IrAl intermetallic [Pnma, #62], in the IrSi lattice / PBE / DOS within ~0.2 eV of E_F: 0.480 states/eV per atom
strontium chromium oxide (Sr₄Cr₂O₇) [Cmce, #64] / r2SCAN / magnetic moment: 0.00 μB per atom